r2SCAN on HSE06 geometries run on baddeleyite-type hafnium oxide, O vacancy neighboring an O vacancy, charge -1, spin 1/2, on the O site with 4 Hf at a mean 2.20 Å and the O site with 4 Hf at a mean 2.20 Å, about Ci symmetry, nucleus: Hf with 6 O at 2.04 to 2.26 Å, 3.32 Å from the atom with the most spin, mean of 2 alike (remark: hardly checked against measurements for such a metal; the orbital term is left out, and may be large; the isotropic part lacks core polarization) finished: isotropic ¹⁷⁷Hf hyperfine coupling a = -14.2 MHz, axial ¹⁷⁷Hf hyperfine coupling b (A∥ = a + 2b) = 2.87 MHz
ωB97M-V/C-PCM//B3LYP-D4 run on Sn–O bond cleavage in Sn(OH)3-OSn(OH)3 (SnO2 cluster model) by HO2⁻ in aqueous solution with the anion's O–O bond left intact, 3 additional explicit waters, etchant concentration 1 mol/L, via initial coordination of the entering group to the metal (remark: this method missed its lab check; includes the metal's uptake of water; the metal may hold too few waters; forms with a further bridge, which can be much lower, were left out) finished: Gibbs energy of the reactant complex relative to the separated reactants (25 °C) = -127.1 kJ/mol, Gibbs energy of the first transition state relative to the separated reactants (Sn-O forms, 25 °C) = -123.7 kJ/mol, Gibbs energy of the first intermediate relative to the separated reactants (with the bond whole and a new group other than water on the metal, 25 °C) = -143.0 kJ/mol, Gibbs energy of the second transition state relative to the separated reactants (2 H transfers, 25 °C) = -110.6 kJ/mol, Gibbs energy of the second intermediate relative to the separated reactants (with the bond whole and a new group other than water on the metal, 25 °C) = -144.9 kJ/mol, Gibbs energy of the third transition state relative to the separated reactants (Sn-O breaks, 25 °C) = -103.1 kJ/mol
DFT-HSE06 run on V_N near the interface of coherently strained Al0.25Ga0.75N on GaN(0001), interface 1: Ga-polar GaN(0001) in contact with Al0.25Ga0.75N, site 6.1 Å into Al0.25Ga0.75N with 1 Al and 3 Ga neighbours (remark: one site in one model) finished: net spin moment (charge state -1) = 0.00 μB, shortest distance across the vacancy, Ga-Ga (charge state -1) = 2.69 Å
DFT-r2SCAN run on interstitial O in non-crystalline Ga-Zn oxide of metal ratio Ga:Zn = 2:1, peroxide dumbbell when relaxed at charge 0, O–Ga 1.94/1.96 Å at one end, O–Ga 1.89 Å and O–Zn 2.33 Å at the other (remark: a learned potential made the glass; not checked against measurements, and a related check on crystals missed; a single hole may be bound too weakly; one site in one model) finished: transition level below conduction band (-1/-2) = 1.26 eV, transition level above valence band (-1/-2) = 0.40 eV